Calculated properties

At the rev-vdW-DF2 level, 5 Au atoms clustered on an α-cristobalite SiO2(101) surface having 4.9 single surface hydroxyls (one OH per Si) per nm² (best structure from the search, no reaction with the substrate) (remark: the same calculation in r2SCAN+rVV10 missed its lab check; may include a change of the surface itself) shows an energy to detach one atom as an isolated adatom of 1.60 eV.
According to r²SCAN+rVV10, Co_5 cluster adsorbed on Al(111) (best structure from the search, no reaction with the substrate) (remark: this method missed its lab check; a larger cell may hold a lower, longer shape; rests on an intact structure that is metastable against reacting with the surface) has an energy to detach one atom as an isolated adatom of 0.95 eV.
At the r²SCAN+rVV10 level, Mg_4 cluster adsorbed on W(110) (best structure from the search, no reaction with the substrate) (remark: this method missed its lab check; the program warned about an electronic state) shows an energy to detach one atom as an isolated adatom of 0.05 eV.
At the DFT (PBEsol) level, Sb_5 cluster adsorbed on Ru(0001) (best structure from the search, no reaction with the substrate) (remark: the same calculation in r2SCAN+rVV10 missed its lab check; a larger cell may hold a lower, longer shape) shows an energy to detach one atom as an isolated adatom of -0.03 eV.